Computed values

We ran DD-PBE0 on HSE06 geometries on zirconium incorporated on the indium sublattice complexed with an oxygen self-interstitial in c-In2O3 (charge 0, spin 1/2, on the In site with 6 O at a mean 2.19 Å, about C1 symmetry, nucleus: In with 6 O at 2.09 to 2.22 Å, 3.8 Å from the atom with the most spin) (remark: this charge is never the stable one; the isotropic part lacks core polarization) and found that its ¹¹⁵In isotropic hyperfine constant is -41.1 MHz and its anisotropic ¹¹⁵In hyperfine interaction constant b (A∥ = a + 2b) is 3.08 MHz.